Simulation summary

| Formula | Symmetry | System | Functional | Remark | Static relative permittivity |
|---|---|---|---|---|---|
| K2RbSc3Te6 | No. 8 | - | r²SCAN | - | 14 |
| Cs2PbBr4 | No. 12 | (010)-plane biaxial strain: -1% | r²SCAN | - | 13 |
| K4IBrCl2F4 | No. 38 | -4.5% equibiaxial strain in (001), other strain components zero | GGA-PBEsol | - | 7 |
| MgZn4Se2Te3 | No. 160 | - | GGA-PBEsol | doubtful | 11 |